{"compound": "hydroxyl-covered α-Al2O3(0001) bearing 5.1 bridging and 5.1 terminal OH per nm²", "system": "surface Al atom (bonded to 6 O; 3.3 Å below the surface's top heavy atom; one of 14 alike)", "method": "r2SCAN ΔSCF on r2SCAN+rVV10 geometries", "remark": "its calibration, in a metal, may not carry over", "Al 2p3/2 XPS binding energy on the vacuum scale with single-line experimental calibration [eV]": 79.55}
{"compound": "tetragonal TiAl", "space_group": "No. 123", "system": "free-standing (001) nanofilm (thickness 1.83 nm), indices of the four-atom cell, 9 atomic layers, both faces Al-terminated, 300 K, current along [100]", "method": "r2SCAN", "remark": "not checked against measurements", "width-normalized ballistic conductance [G₀/nm]": 15.6, "ballistic conductance per unit cross-sectional area [×10¹⁵ S/m²]": 0.660, "Sharvin conductance per unit area relative to the bulk value": 0.774, "ratio of electrical conductivity to that of the bulk for a common constant relaxation time": 0.731}
{"compound": "pristine (0001) facet of Ru", "system": "ordered monolayer of the thiol C12H23F3S (R-SH → RS* + ½ H2, R = 12,12,12-trifluorododecyl), coverage 3.97 molecules nm⁻², 1 per surface cell", "method": "r2SCAN+rVV10 on rev-vdW-DF2 geometries", "remark": "this kind of calculation missed its lab check; such changes were mostly too negative", "work function difference (coated minus uncoated) [eV]": -0.88}
{"compound": "HfO2/Si(001)", "system": "O atom (bonded to 3 Hf at 2.04 to 2.12 Å; 2.7 Å from the defect's centre; 5.1 Å into the amorphous HfO2 from the interface) at an O vacancy (charge +2; 4.2 Å into the amorphous HfO2 from the interface) in a stack", "method": "HSE06 ΔSCF", "remark": "atoms' shifts narrowly missed their lab check; one small model of the interface; includes a wider rearrangement of the stack; atoms move off their sites; the defect has rebonded away from its first site; not converged with the cell's size", "O 1s core-electron binding energy shift (ΔCEBE), zeroed at the interior average of the amorphous HfO2 film without the defect [eV]": 0.76}
{"compound": "amorphous In-Zn mixed oxide with a molar In-to-Zn ratio of 1:1", "system": "Zn atom (bonded to 5 O; 3.58 Å from the defect) at an O vacancy (charge 0; the missing O was bonded to 4 In; nearest metals In at 1.9 Å, In at 2.1 Å, In at 2.2 Å, In at 2.4 Å and Zn at 3.5 Å)", "method": "HSE06 on r2SCAN geometries", "remark": "such values missed their lab check; a learned potential made the glass; it may ionize in a larger cell", "QCC C_Q for Zn-67 [MHz]": -12.2}
{"compound": "clean (0001) surface of cobalt", "system": "reaction butanal → C4H7O* + H* (by C-H scission), A = 0.84 nm² per cell", "method": "RPBE//r2SCAN+rVV10", "remark": "not checked against measurements", "adsorbed-product state energy with respect to the isolated reactants [eV]": -0.05}
{"compound": "gaseous TeS2", "system": "name: tellurium disulfide", "method": "ωB97M-V//ωB97X-D3(BJ)", "remark": "not checked against measurements", "IE_v [eV]": 9.31, "IE_ad (rearranged cation structure) [eV]": 8.15, "VEA [eV]": 2.63}
{"compound": "gas-phase dissociative ionization e⁻ + nOctSH → CH3CH2CH2CH2CH2CH2CH2CHSH⁺ + H + 2 e⁻", "system": "parent molecule: 1-octanethiol", "method": "ωB97M-V//ωB97X-D3(BJ)", "remark": "not checked against measurements", "thermodynamic threshold energy at 0 K [eV]": 10.54}
{"compound": "Si–O scission (cluster: Si(CH3)2(OH)-OH, model for: low-k SiCOH, etchant: aq. F⁻)", "system": "plus 3 explicit H2O, etchant conc. 1 M, proceeding associatively", "method": "ωB97M-V/C-PCM//B3LYP-D4", "remark": "this method missed its lab check", "maximum Gibbs energy rise from the reactants or any minimum to a later transition state at 25 °C [kJ/mol]": 89.0, "log10 of the reaction rate per bond in 1/s from the Eyring equation at 25 °C with 1 M etchant": -2.8}
{"compound": "cyclo[CCCHCHCHCH]_ad → CCHCHCHCHC_ad on the (111) surface of Rh", "method": "RPBE//rev-vdW-DF2", "remark": "not checked against measurements", "reaction energy with each species adsorbed separately [eV]": -0.05}
{"compound": "YAl3N4", "space_group": "Cm", "system": "Fe on Y's site, an ordered alloy", "method": "DD-RSH-CAM", "remark": "a further charge may be stable; this method missed its lab check", "lower limit of the stable charge states [e]": -1}
{"compound": "initially bare RuAl(110), after adsorbing 12.0 O per nm²", "system": "1.00 nm² cell", "method": "r2SCAN+rVV10", "remark": "a rebuilt layer, which a real surface needn't reach; r2SCAN+rVV10's magnetism here may be an artefact; this coverage is unstable against its neighbours, or a lower structure was missed", "back bonds broken per computational cell": 32}
{"compound": "amorphous WO3 with 4.1 OH per nm² (a model of tungsten's native oxide)", "system": "reaction Hf(NMe2)4 → HfC8H24N4(H2)* (in which the surface's O-H bond parts, with what it took from the surface in brackets; Hf(NMe2)4 = tetrakis(dimethylamido)hafnium) at a full inhibitor layer of (dimethylamino)trimethylsilane (bound by SiMe3(NMe2) + H* → SiC3H9* + C2H7N; 2.7 per nm²), 1.46 nm² cell", "method": "HSE06-D3(BJ)//r2SCAN+rVV10", "remark": "not checked against measurements; one patch of a glass that a learned potential made", "adsorbed-product state energy with respect to the isolated reactants [eV]": 1.28}
{"compound": "(0001) surface of β-Si3N4 covered by 6.0 NH2 and 6.0 NH per nm²", "system": "reaction N-GaMe2* + NH3 → N-GaMe(NH2)* + CH4 (co-reactant's ligand exchange; following N-H* + GaMe3 → N-GaMe2* + CH4; the grafted Ga is bonded to one N and one NH2 of the surface), A = 1.50 nm² per surface cell", "method": "rev-vdW-DF2//r2SCAN+rVV10", "remark": "r2SCAN+rVV10 missed its lab check on barriers", "E_a (relative to the adsorbed state) [eV]": 1.56, "saddle-point energy relative to the separated reactants [eV]": 1.13, "reverse reaction barrier measured from an intermediate [eV]": 1.90}
{"compound": "otherwise H-passivated Si(001)-2×1 surface", "system": "reaction H2Se(g) → SeH* + H* (dissociative adsorption) at the two atoms of one dimer (bare Si and bare Si), A = 2.36 nm² per surface cell", "method": "HSE06-D3(BJ)//r2SCAN+rVV10", "remark": "not checked against measurements", "ΔE_ads before reaction (negative if bound) [eV]": -0.92, "ΔE_rxn from the separated reactants to the product [eV]": -2.94}
{"compound": "hydroxylated (101) face of α-cristobalite SiO2 with 4.9 OH nm⁻² present as single silanols", "system": "band of the skeletal bend at CH bonded to two C and Ru (mixed with the antisymmetric Ru-C stretch of CH bonded to two C and Ru; the lower in wavenumber of 2 such; 2 modes per cell) at the reacting site after the step O-H* + RuCp2 → O-Ru(C5H5)* + CpH, in-plane cell area of 1.6 nm²", "method": "r2SCAN+rVV10", "remark": "such values missed their lab check in r2SCAN+rVV10; the product may have lower forms", "harmonic band position averaged over modes with intensities as weights [1/cm]": 583, "harmonic band position after H → D exchange [1/cm]": 518}